crystal	space group	case	method	remark	result
dolomite-type MgSn(BO3)2	-	Sb_Sn defect	HSE06	-	(+/-) defect level above the top of the valence band 4.04 eV; (+/-) defect level below the bottom of the conduction band 1.80 eV
Cu2HgSiTe3S	Cm	P_Si defect	r2SCAN+rVV10 with HSE06 band edges	-	(+/0) defect level above the top of the valence band 0.70 eV; (+/0) defect level below the bottom of the conduction band 0.09 eV
Lu2SiO5	P21/c	As_Si defect	HSE06	-	(+/-) defect level above the top of the valence band 3.78 eV; (+/-) defect level below the bottom of the conduction band 2.56 eV
CaGe4O9	C2	Li_Ca defect	DD-RSH-CAM	-	(0/-) defect level above the top of the valence band 2.56 eV; (0/-) defect level below the bottom of the conduction band 4.58 eV
HfZrO4	Pc	Ta_Hf-V_Hf, alloy with ordered site occupancy	HSE06	the host may rearrange around Ta_Hf–v_Hf(+1); the host may rearrange around Ta_Hf–v_Hf(0)	(+/0) defect level above the top of the valence band 1.47 eV; (+/0) defect level below the bottom of the conduction band 4.11 eV
Mg2HgSe3	Cc	Hg vacancy	HSE06	further charges may be stable	(2+/0) defect level above the top of the valence band 0.84 eV; (2+/0) defect level below the bottom of the conduction band 1.36 eV; (0/2-) defect level above the top of the valence band 1.00 eV; (0/2-) defect level below the bottom of the conduction band 1.20 eV
Zr2N2Se	P63/mmc	Nb_Zr defect	r2SCAN with HSE06 band edges	-	(+/0) defect level above the top of the valence band 1.14 eV; (+/0) defect level below the bottom of the conduction band 0.01 eV
SrSnO3	Imma	Sr_Sn defect	HSE06	further charges may be stable; The perfect crystal gains by a distortion that a defect or a carrier set off in another calculation, so it is probably unstable at 0 K, and these numbers are for the undistorted form	(2+/+) defect level above the top of the valence band 0.31 eV; (2+/+) defect level below the bottom of the conduction band 3.16 eV; (+/0) defect level above the top of the valence band 0.73 eV; (+/0) defect level below the bottom of the conduction band 2.74 eV; (0/2-) defect level above the top of the valence band 1.03 eV; (0/2-) defect level below the bottom of the conduction band 2.44 eV
AgGaSiSe4	I-4	Si_Ga defect	r2SCAN+rVV10 with HSE06 band edges	further charges may be stable	(+/-) defect level above the top of the valence band 1.98 eV; (+/-) defect level below the bottom of the conduction band 0.67 eV
AgBi2Se3Cl	P21/m	Sr_Ag defect	HSE06	-	(+/0) defect level above the top of the valence band 1.10 eV; (+/0) defect level below the bottom of the conduction band 0.00 eV
MgGeTeO6	P-31c	N_O defect	HSE06	-	(3+/2+) defect level above the top of the valence band 1.03 eV; (3+/2+) defect level below the bottom of the conduction band 3.70 eV; (0/-) defect level above the top of the valence band 3.06 eV; (0/-) defect level below the bottom of the conduction band 1.66 eV
Na14Mg2Te9	P-3	Pr on Na's site, site 6g at 0.02 0.35 0.09	HSE06	further charges may be stable; 4f levels left out	(2+/+) defect level above the top of the valence band 2.13 eV; (2+/+) defect level below the bottom of the conduction band 0.90 eV; (+/0) defect level above the top of the valence band 2.94 eV; (+/0) defect level below the bottom of the conduction band 0.09 eV
Rb2GeS3	C2/m	Cl on S's site, site 4i at 0.39 0 0.59	HSE06	further charges may be stable	(+/-) defect level above the top of the valence band 2.24 eV; (+/-) defect level below the bottom of the conduction band 1.15 eV
Sr2(CN2)Cl2	C2/m	O_Cl defect	r2SCAN with HSE06 band edges	-	(+/0) defect level above the top of the valence band 0.40 eV; (+/0) defect level below the bottom of the conduction band 5.06 eV; (0/-) defect level above the top of the valence band 1.27 eV; (0/-) defect level below the bottom of the conduction band 4.20 eV
Bi2(SO4)(TeO3)2	C2/c	Cl_O defect, 8f site at (0.2, 0.27, 0.62)	r2SCAN with HSE06 band edges	further charges may be stable	(+/0) defect level above the top of the valence band 3.06 eV; (+/0) defect level below the bottom of the conduction band 1.88 eV; (0/-) defect level above the top of the valence band 3.40 eV; (0/-) defect level below the bottom of the conduction band 1.54 eV
Na3Bi	P-3c1	Na vacancy, site 12g at 0.02 0.35 0.42	HSE06	-	(0/-) defect level above the top of the valence band 0.07 eV; (0/-) defect level below the bottom of the conduction band 0.16 eV